When I4<sub>1</sub>/a NbO<sub>2</sub>(100) on F-43m BN(110) is calculated with r²SCAN+rVV10 with HSE06 band edges, the valence band offset of NbO<sub>2</sub> with respect to BN is 1.15 eV and the conduction band offset of NbO<sub>2</sub> with respect to BN is -3.13 eV. When Ge/Al0.8125Ga0.1875As0.4375P0.5625 on Ge(110) is calculated with HSE06 with spin–orbit coupling, the valence band offset of Ge with respect to Al<sub>0.8125</sub>Ga<sub>0.1875</sub>As<sub>0.4375</sub>P<sub>0.5625</sub> is 1.30 eV, the calculated bandgap of Ge is 0.716 eV and the calculated bandgap of Al<sub>0.8125</sub>Ga<sub>0.1875</sub>As<sub>0.4375</sub>P<sub>0.5625</sub> is 1.99 eV. We ran r²SCAN+rVV10 on the P6<sub>3</sub>/mmc Mg(0001)/P4mm PbTiO<sub>3</sub>(100) interface and found that its minimum atom–atom distance between film and substrate is 2.00 Å and its interface dipole potential step ΔV is 0.332 eV. We ran r²SCAN+rVV10 on P-3m1 SiTe2(0001) on P63/mmc Ru(0001) and found that its work of interfacial separation is 2.33 J m⁻², its minimum atom–atom distance between film and substrate is 2.57 Å and its contact potential across the interface is -0.425 eV. We ran r²SCAN+rVV10 on the Fm-3m ScAs(100)/Fm-3m Au(100) interface and found that its work of interfacial separation is 1.65 J m⁻², its minimum atom–atom distance between film and substrate is 2.52 Å and its contact potential across the interface is -0.791 eV. We ran r²SCAN+rVV10 on the P6<sub>3</sub>/mmc NbSe<sub>2</sub>(0001)/P-6m2 NbN(10-10) interface and found that its work of interfacial separation is 0.506 J m⁻², its minimum atom–atom distance between film and substrate is 3.11 Å and its contact potential across the interface is 0.147 eV. We ran r²SCAN+rVV10 with HSE06 band edges on Fm-3m Ar(111) on Ibam Ba<sub>2</sub>ZnAs<sub>2</sub>(110) and found that its valence band offset of Ar with respect to Ba<sub>2</sub>ZnAs<sub>2</sub> is -8.67 eV and its conduction band offset of Ar with respect to Ba<sub>2</sub>ZnAs<sub>2</sub> is 0.623 eV. We ran r²SCAN+rVV10 on the Fm-3m Pt(111)/Fm-3m Cs<sub>2</sub>ZrCl<sub>6</sub>(111) interface and found that its minimum atom–atom distance between film and substrate is 3.09 Å and its interface dipole potential step ΔV is 1.18 eV. We ran r²SCAN with HSE06 band edges on a Lu/Si(111) Schottky junction and found that its n-type Schottky barrier height is 0.307 eV and its p-type Schottky barrier height is 0.812 eV. We ran r²SCAN+rVV10 on the Fm-3m TiN(100)/R-3m SnSb<sub>2</sub>Te<sub>4</sub>(0001) interface and found that its minimum atom–atom distance between film and substrate is 3.06 Å and its interface dipole potential step ΔV is -1.31 eV. We ran r²SCAN+rVV10 on the P6<sub>3</sub>/mmc Re(0001)/R-3m Sb<sub>2</sub>Te<sub>3</sub>(0001) interface and found that its minimum atom–atom distance between film and substrate is 2.66 Å and its interface dipole potential step ΔV is 0.615 eV. When the Im-3m K(110)/P6<sub>3</sub>mc CdSe(11-20) interface is calculated with r²SCAN+rVV10 (remark: this method failed a lab check: work of separation), the work of interfacial separation is 0.718 J m⁻². When Fm-3m K2Te(111) on Cmcm CaSO4(010) is calculated with r²SCAN+rVV10 with HSE06 band edges, the valence band offset of K<sub>2</sub>Te with respect to CaSO<sub>4</sub> is 4.07 eV and the conduction band offset of K<sub>2</sub>Te with respect to CaSO<sub>4</sub> is -1.37 eV. We ran r²SCAN with HSE06 band edges on a TiGe<sub>2</sub>/InGaAs<sub>2</sub>(001) Schottky junction (remark: this method failed a lab check: a barrier's change between two contacts on one III–V crystal; this method failed a lab check: a barrier's change between two nitrides or other such compounds on Si or Ge) and found that its n-type Schottky barrier height is -0.170 eV and its p-type Schottky barrier height is 0.689 eV. We ran r²SCAN+rVV10 with HSE06 band edges on Pnma SrHfO<sub>3</sub>(010) with a P6/mmm YSi<sub>2</sub>(10-10) overlayer (remark: this method failed a lab check: a barrier's change between two metals on one substrate) and found that its n-type Schottky barrier height is 2.20 eV and its p-type Schottky barrier height is 3.54 eV. We ran r²SCAN+rVV10 on the R-3m Ti<sub>5</sub>Al<sub>2</sub>C<sub>3</sub>(0001)/R-3m CdCN<sub>2</sub>(01-12) interface and found that its minimum atom–atom distance between film and substrate is 2.10 Å and its interface dipole potential step ΔV is 1.22 eV. When P4/nmm SrTiN2(001) on F-43m GaAs(100), fit 2 is calculated with r²SCAN+rVV10, the work of interfacial separation is 1.32 J m⁻², the minimum atom–atom distance between film and substrate is 1.93 Å and the interface dipole potential step ΔV is -2.57 eV. When Pnma SnSe(100) with a P4<sub>2</sub>/mnm TaO<sub>2</sub>(100) overlayer is calculated with r²SCAN+rVV10 with HSE06 band edges (remark: this method failed a lab check: a barrier's change between two metals on one substrate), the n-type Schottky barrier height is -0.132 eV and the p-type Schottky barrier height is 1.12 eV. When InP/In0.875Ga0.125P on InP(001) is calculated with HSE06 with spin–orbit coupling, the conduction band offset of In<sub>0.875</sub>Ga<sub>0.125</sub>P with respect to InP is 0.00783 eV, the valence band offset of InP with respect to In<sub>0.875</sub>Ga<sub>0.125</sub>P is -0.0468 eV, the calculated bandgap of InP is 1.38 eV and the calculated bandgap of In<sub>0.875</sub>Ga<sub>0.125</sub>P is 1.35 eV. When the Fm-3m KH(100)/R-3m Ba<sub>3</sub>Nb<sub>2</sub>O<sub>8</sub>(01-12) interface is calculated with r²SCAN+rVV10, the work of interfacial separation is 0.423 J m⁻², the minimum atom–atom distance between film and substrate is 2.56 Å and the interface dipole potential step ΔV is -0.188 eV. We ran r²SCAN+rVV10 with HSE06 band edges on monolayer MgCl<sub>2</sub> stacked on monolayer ZrSe<sub>3</sub> (remark: this method failed a lab check: barrier for holes) and found that its valence band offset of ZrSe<sub>3</sub> with respect to MgCl<sub>2</sub> is 3.43 eV. When the Fm-3m AcH<sub>2</sub>(111)/P6<sub>3</sub>/mmc Nb<sub>4</sub>AlC<sub>3</sub>(0001) interface is calculated with r²SCAN+rVV10, the work of interfacial separation is 2.19 J m⁻², the minimum atom–atom distance between film and substrate is 1.99 Å and the contact potential across the interface is -2.25 eV. When Fm-3m HfC(100) on Fm-3m Au(111), fit 3 is calculated with r²SCAN+rVV10, the work of interfacial separation is 1.93 J m⁻², the minimum atom–atom distance between film and substrate is 2.25 Å and the contact potential across the interface is -1.02 eV. We ran HSE06 with spin–orbit coupling on the GaP<sub>0.6875</sub>Sb<sub>0.3125</sub>–Zn<sub>0.25</sub>Cd<sub>0.125</sub>Mg<sub>0.625</sub>S<sub>0.875</sub>Te<sub>0.125</sub> heterointerface, (110) orientation, at the in-plane lattice constant of AlAs<sub>0.8125</sub>P<sub>0.1875</sub> and found that its valence band offset of GaP<sub>0.6875</sub>Sb<sub>0.3125</sub> with respect to Zn<sub>0.25</sub>Cd<sub>0.125</sub>Mg<sub>0.625</sub>S<sub>0.875</sub>Te<sub>0.125</sub> is 1.56 eV, its calculated bandgap of GaP<sub>0.6875</sub>Sb<sub>0.3125</sub> is 1.44 eV and its calculated bandgap of Zn<sub>0.25</sub>Cd<sub>0.125</sub>Mg<sub>0.625</sub>S<sub>0.875</sub>Te<sub>0.125</sub> is 2.95 eV.